Simulation summary

HSE06, on r²SCAN+rVV10's cells predicts that trigonal K₂NaLiNb₄O₈ (P3̄m1, no. 164) has a HSE06 bandgap shift for an in-plane strain of +1% of -251 meV. HSE06, on optB86b-vdW's cells predicts that Zn2ScAlSe5 (R3m) has a HSE06 bandgap shift for an in-plane strain of +1% of 53 meV. HSE06, on r²SCAN+rVV10's cells predicts that orthorhombic Zn₂BeSe₃ (Cmc2₁, no. 36) has a HSE06 bandgap shift for an in-plane strain of +1% of -27 meV.